DFT results

CeCu2Si2 (I4/mmm), (100) surface, 4.0 Å film | PET-OMat-S (machine-learned potential) | E_surf 1.37 J/m^2
tetragonal Cu1 Ge2 O7 Sr2 (P-42_1m, No. 113), (100) surface plane, 4.1 Å film | r²SCAN+D3(BJ) | E_surf 1.03 J/m^2
tetragonal Au1 Cu1 In4 (P4/mmm, No. 123), (101) surface plane, 14.8 Å film | WC (remark: doubtful: it includes the strain energy of another functional's geometry) | E_surf 0.80 J/m^2
tetragonal Al2 Hf1 Ta2 (P4/mbm, No. 127), (101) surface plane, 10.8 Å film | MACE-MPA-0 (machine-learned potential) | E_surf 2.03 J/m^2
tetragonal B2 Ta3 (P4/mbm, No. 127), (101) surface plane, 4.3 Å film | r2SCAN meta-GGA | E_surf 3.77 J/m^2
rutile WO2 (P4_2/mnm, No. 136), (101) surface plane, 7.1 Å film | rev-vdW-DF2 (remark: doubtful: it includes the strain energy of another functional's geometry) | E_surf 1.80 J/m^2
Sc2MnGe2 (P4/mbm), (100) surface, 9.8 Å film | HSE06 hybrid DFT (remark: not the ground state; doubtful: it includes the strain energy of another functional's geometry) | E_surf 1.56 J/m^2
orthorhombic Co5 Cr1 (Amm2, No. 38), (010) surface plane, 7.4 Å film | r2SCAN meta-GGA (remark: doubtful: it includes the strain energy of another functional's geometry) | E_surf 2.51 J/m^2
hexagonal Ta1 Ti2 Zn6 (P6/mmm, No. 191), (10-10) surface plane, 12.6 Å film | r2SCAN meta-GGA | E_surf 1.79 J/m^2
HfZrAg (I4mm), (110) surface, 6.8 Å film | DFT (PBEsol) | E_surf 1.99 J/m^2
tetragonal Ca1 Ni4 Sb2 (P4_2/mnm, No. 136), (100) surface plane, 3.8 Å film | MACE-MPA-0 (machine-learned potential) | E_surf 1.10 J/m^2
rhombohedral Ba1 Hf1 P2 (R-3m, No. 166), (11-20) surface plane, 7.8 Å film | DFT (PBEsol) | E_surf 0.89 J/m^2
monoclinic In2 S2 Se1 (C2/c, No. 15), (001) surface plane, 14.9 Å film | r2SCAN meta-GGA | E_surf 0.16 J/m^2
orthorhombic Co1 Ge2 Zr3 (Pnma, No. 62), (100) surface plane, 10.6 Å film | DFT (PBEsol) | E_surf 1.81 J/m^2
monoclinic Ag1 Bi2 Cl1 Se3 (P2_1/m, No. 11), (010) surface plane, 8.2 Å film | r2SCAN meta-GGA (remark: doubtful: it includes the strain energy of another functional's geometry) | E_surf 0.34 J/m^2
beta-USi2, (11-20) surface plane, 6.0 Å film | DFT-LDA (remark: doubtful: it includes the strain energy of another functional's geometry) | E_surf 1.63 J/m^2
orthorhombic Ba1 La1 Si2 (Cmcm, No. 63), (100) surface plane, 11.4 Å film | HSE06 hybrid DFT (remark: doubtful: it includes the strain energy of another functional's geometry) | E_surf 0.95 J/m^2
monoclinic Co1 Rh2 Se6 (C2/m, No. 12), (110) surface plane, 3.6 Å film | r2SCAN meta-GGA | E_surf 0.79 J/m^2
triclinic Ba1 I4 (P-1, No. 2), (100) surface plane, 11.5 Å film | DFT (PBEsol) | E_surf 0.15 J/m^2
hexagonal Ir1 Rh2 Sc3 Sn3 (P-62m, No. 189), (10-10) surface plane, 6.4 Å film | r²SCAN+SOC (remark: doubtful: it includes the strain energy of another functional's geometry) | E_surf 1.51 J/m^2
orthorhombic Nb1 O4 V1 (Cmm2, No. 35), (100) surface plane, 6.6 Å film | DFT (PBEsol) | E_surf 0.63 J/m^2
Ti2VGe2 (P4/mbm), (100) surface, 6.5 Å film | SevenNet-0 (machine-learned potential) | E_surf 2.16 J/m^2
trigonal Al1 Ge1 P1 (P3m1, No. 156), (11-20) surface plane, 5.9 Å film | PET-OMAD-S+D3(BJ) (machine-learned potential) | E_surf 1.30 J/m^2
tetragonal ordered CdSe0.5Te0.5 (P4/nmm, No. 129), (100) surface plane, 8.3 Å film | DFT (PBEsol) | E_surf 0.18 J/m^2
Hf2CrSi2 (P4/mbm), (100) surface, 12.8 Å film | SevenNet-0 (machine-learned potential) | E_surf 2.49 J/m^2
trigonal Be1 Mg1 Te3 Zn1 (P3m1, No. 156), (11-20) surface plane, 6.4 Å film | HISS+SOC (remark: doubtful: it includes the strain energy of another functional's geometry) | E_surf 0.33 J/m^2
orthorhombic ordered In0.5Al0.5As0.5Sb0.5 (Pmn2_1, No. 31), (110) surface plane, 3.7 Å film | SCAN (remark: doubtful: it includes the strain energy of another functional's geometry) | E_surf 0.46 J/m^2
orthorhombic Ba2 Ca1 F6 (Immm, No. 71), (010) surface plane, 8.9 Å film | HISS (remark: doubtful: it includes the strain energy of another functional's geometry) | E_surf 1.35 J/m^2
cubic In1 Rh4 Se8 (F-43m, No. 216), (001) surface plane, 15.8 Å film | DFT-LDA (remark: doubtful: it includes the strain energy of another functional's geometry) | E_surf 0.53 J/m^2
rhombohedral Bi1 Mg2 N1 (R-3m, No. 166), (11-20) surface plane, 4.9 Å film | DFT (PBEsol) | E_surf 1.18 J/m^2
cubic Ga1 Mg3 (Pm-3m, No. 221), (111) surface plane, 5.0 Å film | DFT (PBEsol) | E_surf 0.65 J/m^2
trigonal Hf2 N3 Sc1 (P-3m1, No. 164), (10-10) surface plane, 5.5 Å film | PET-OMat-S (machine-learned potential) | E_surf 2.66 J/m^2